Simulation summary

compound, symmetry, system, functional, calculated least direct gap [eV], experiment
cubic Sc₂O₃, #206, geometry: r2SCAN, r2SCAN0, 6.84, band gap = 5.7 eV